When the reaction Ru(cymene)(tmm)* → Ru(cyclo[C(C(CH3)2)CHCHC(CH3)CHCH])(tmm)* + H* on Ru(0001) precovered with 5.0 H per nm² (1.59 nm² cell, cymene: p-cymene, tmm: trimethylenemethane) is calculated with RPBE//rev-vdW-DF2 (remark: the search may have missed a lower arrangement of the layer), the change in transition-state energy from the clean surface, with both energies relative to the gas is 0.16 eV. When the dissociation of adsorbed H2 into 2 H adatoms on Ir(111) with CO preadsorbed at 5.8 nm⁻² (periodic surface cell of 1.03 square nanometres) is calculated with rev-vdW-DF2 (remark: this method missed its lab check on clean surfaces' barriers; the saddle is mainly another motion than the bond's breaking; the clean surface's value is doubtful), the change in transition-state energy from the clean surface, with both energies relative to the gas is 0.04 eV. When the loss of one Cl atom from adsorbed MoOCl4 to the Mo(110) surface, leaving MoOCl3* and Cl*, at a zinc precoverage of 14.3 atoms per nm² (periodic surface cell of 1.12 square nanometres) is calculated with optB88-vdW//rev-vdW-DF2 (remark: the same calculation in rev-vdW-DF2 missed its lab check on clean surfaces' barriers; DFT didn't follow the whole path; it binds differently on the clean surface; the clean surface's value is doubtful), the change in transition-state energy from the clean surface, with both energies relative to the gas is 3.79 eV. We ran rev-vdW-DF2 on the reaction Cu(acac)2* → Cu(acac)* + acac* on Al-terminated θ-CuAl2(001) precovered with 1.1 acac per nm² (1.83 nm² cell, acac: acetylacetonate) (remark: this method missed its lab check on clean surfaces' barriers; the barrier may be far too high, as the path may not begin at the reactant's lowest pose; the surface itself rearranges; the clean surface's value is doubtful; it binds differently on the clean surface) and found that its change in transition-state energy from the clean surface, with both energies relative to the gas is 0.58 eV. When the reaction Rh(C2H4)2(Cp)* → Rh(cyclo[CCHCHCHCH])(C2H4)2* + H* on Rh(111) precovered with 5.1 H per nm² (1.57 nm² cell) is calculated with RPBE//rev-vdW-DF2, the change in transition-state energy from the clean surface, with both energies relative to the gas is 0.02 eV. We ran rev-vdW-DF2 on the reaction Ni(CH2CHCH2)(Cp)* → Ni(Cp)* + CH2CHCH2* on Al/Ni-terminated NiAl(110) precovered with 12.8 Al per nm² (0.94 nm² cell) (remark: this method missed its lab check on clean surfaces' barriers; DFT didn't follow the whole path; it binds differently on the clean surface; the clean surface's value is doubtful) and found that its change in transition-state energy from the clean surface, with both energies relative to the gas is -0.88 eV.